Calculated properties

When one Se atom on free-standing monolayer h-BN with a four-atom hole (one B and its three neighbours) is calculated with RPBE-D3(0) on r2SCAN+rVV10 geometries (remark: r2SCAN+rVV10 missed the one such barrier measured; bonds of the sheet break open; partly strain, at r2SCAN+rVV10's lattice constant), the energy relative to the free atom (at the transition state for passing through) is -2.51 eV and the energy relative to an adatom on the pristine sheet (at the transition state for passing through) is -2.10 eV.